Calculated properties

| crystal | symmetry | case | functional | remark | result |
|---|---|---|---|---|---|
| TaPtTe5 | P21/m | neutral Ta interstitial, 28-atom cell, from the pure elements | LDA | doubtful: it includes the strain energy of another functional's geometry | formation energy 2.1 eV |
| intermetallic Nb6PtAg | Pm-3 | Au(Pt) center, sublattice concentration 1/4 | GGA-PBEsol | - | substitution energy E_sub 1.2 eV |